r²SCAN run on L21 Ru₂FeSi finished: shear modulus μ = 137 GPa, modulus of elasticity in tension = 352 GPa
r²SCAN run on ZrIBr [#8] finished: shear modulus μ = 12 GPa, modulus of elasticity in tension = 31 GPa
r2SCAN's bands fitted to HSE06's (with spin-orbit coupling) run on Cu₂HgTiSe₄ [#121], temperature: 600, bands: hse06, carriers: holes, doping: 19 finished: bandgap of the input band structure (HSE06 with SOC) = 1.00 eV
r2SCAN+rVV10 run on MgGa2SiAs4 [I-42m], (110) surface finished: surface energy σ = 0.84 J/m2